Crystal & System & Functional & Remark & ¹¹⁵In nuclear quadrupole coupling constant (C_Q) [MHz] & Quadrupole asymmetry parameter η \\
\hline
low-density amorphous InGaZnO4 (5.53 g/cm³) & In atom (with a share of the trapped electrons; neighbours O at 2.10, 2.36, 2.55 and 2.60 Å; nearest metal In at 3.32 Å; 1.81 Å from the defect) at an O vacancy (charge 0; the missing O was bonded to 3 In; nearest metals In at 1.8 Å, In at 2.3 Å, In at 2.3 Å, Ga at 3.6 Å and Zn at 3.6 Å) & HSE06 on r2SCAN geometries & such values missed their lab check, which had only other elements; a learned potential made the glass & -459 & 0.38 \\